Compound & Space group & System & Method & Remark & Result \\
\hline
Ta2V4O9 & P-3c1 & (0001) surface & r2SCAN meta-GGA & on (0001), next to V & energy of H2's fragments side by side in r2SCAN 0.36 eV \\
orthorhombic K$_{2}$MgSe$_{2}$ (010) & Ibam & - & r2SCAN+rVV10 & - & ionization energy 4.11 eV \\
monoclinic O$_{31}$Sr$_{32}$ & P2/m & - & r2SCAN meta-GGA & - & shear modulus 53 GPa; Young's modulus 133 GPa \\
tetragonal CdCuGaS$_{3}$ & I$\bar{4}$2d & - & r2SCAN meta-GGA & - & net moment 0.00 μB/atom \\
triclinic Al$_{4}$Cu$_{6}$Mg$_{3}$Se$_{16}$Zn$_{4}$ & P1 & - & r2SCAN meta-GGA & - & bulk modulus 64 GPa \\
monoclinic LaMgO$_{6}$SbSr (010) & Pc & - & r2SCAN meta-GGA & - & ionization energy 6.10 eV \\
monoclinic ordered Hg$_{0.5}$Cd$_{0.5}$SiAs$_{2}$ & Pc & - & r2SCAN meta-GGA & - & volume 24.0 Å³/atom \\
tetragonal ordered Hf$_{0.5}$Ti$_{0.5}$C & P4/mmm & - & r2SCAN meta-GGA & - & bulk modulus 247 GPa \\
LiZn4AlSi6S6 & Cmc21 & - & DFT (PBEsol) & - & energy of formation -0.61 eV/atom \\
Ni(N2)(NO3)2 & Pc & - & r2SCAN+U+rVV10 & - & volume 13.2 Å³/atom \\
monoclinic Al$_{13}$Pd$_{7}$ & Cm & interstitial helium atom & r2SCAN meta-GGA & in a cell of 20 atoms & binding energy of one added He atom -1.20 eV; volume that one added He atom takes up 3.8 Å³ \\
triclinic Be$_{3}$GeTe$_{5}$ (010) & P1 & - & r2SCAN+rVV10 & - & surface energy 0.54 J/m2 \\
InAl2P3 & Cc & - & r2SCAN meta-GGA & - & density 3.28 g/cm³; energy above competing phases 3 meV/atom; cohesive energy 3.91 eV/atom \\
tetragonal ordered Hf$_{0.2}$Ti$_{0.8}$O$_{2}$ & P$\bar{4}$2$_{1}$m & - & r2SCAN meta-GGA & - & energy of formation -3.39 eV/atom \\
Sc2Hf7N10 & P-1 & - & r2SCAN meta-GGA & - & density 10.78 g/cm³; energy above competing phases 1 meV/atom; cohesive energy 7.32 eV/atom; states at Fermi level 0.18 per eV per atom \\
Sn(SO4)F2 & P4/n & - & HSE06 hybrid DFT & - & computed band gap 6.54 eV \\